At the GGA-PBEsol level, BaHfInSn2 (space group No. 65) shows a density of states within about 0.2 eV of the Fermi level of 0.646 states/eV per atom.